r2SCAN run on ordered Be2PdSe2.5S0.5(201) surface (space group P-4m2) (remark: may be polar) finished: surface energy = 0.70 J/m2
r2SCAN run on Zr4Ru7As6 (space group Im-3m) finished: net magnetic moment = 0.00 μB/atom
r2SCAN run on tetragonal tungsten disilicide (space group I4/mmm) finished: contrast of the reflectance between polarisations at 633 nm = 9 points
HSE06+D3 run on ordered PtSe1.5S0.5 (space group P-3m1) finished: formation energy = -0.44 eV/atom
r2SCAN run on HfTa2C2 (space group Immm) finished: bulk modulus = 229 GPa
r2SCAN+rVV10 run on magnesium tetraphosphide (MgP4) (space group P4_12_12) finished: density = 2.53 g/cm³, cohesive energy = 3.61 eV/atom; vs lab value: MgP4 (CdP4 type, P21/c): density 2.56 g/cm³ (powder, directly measured density)
HSE06 run on BaRh2SnO6 (space group Cmcm) finished: net magnetic moment = 0.00 μB/atom
r2SCAN run on TaNb2Sn (space group P-4m2) finished: bulk modulus = 178 GPa
r2SCAN run on HfTa2N(001) surface (space group P4/nmm) finished: work function = 3.00 eV
r2SCAN+U run on Hg2Ni3TeO8 (space group R-3m) finished: free path beyond which half of the heat is carried at 300 K by the Boltzmann equation in r2SCAN+U = 13.2 nm, share of the heat-carrying phonons' scattering that is by four-phonon collisions at 300 K by the Boltzmann equation in r2SCAN+U = 15.0 %
r2SCAN+U run on NiTiGe2O7 (space group P1) finished: volume = 11.5 Å³/atom
r2SCAN+D4 run on HfBi6Te2 (space group P-3m1) finished: density = 8.79 g/cm³, energy above competing phases = 52 meV/atom, states at Fermi level = 0.233 per eV per atom
r2SCAN+rVV10 run on ordered ScSb0.5As0.5 (space group R-3m) finished: volume = 22.6 Å³/atom
PBEsol run on LiCuSb (space group F-43m) finished: density = 6.01 g/cm³, states at Fermi level = 0.37 per eV per atom
anisotropic Eliashberg theory in r2SCAN run on BaAl3 (space group Cmcm), spin-orbit: if heavy finished: superconducting temperature by anisotropic Eliashberg theory in r2SCAN, with any correction for spin-orbit coupling = 1.6 K
r2SCAN+rVV10 run on Sr4Sb2Se (space group Cc), (111) surface (remark: may be polar) finished: surface energy = 0.71 J/m2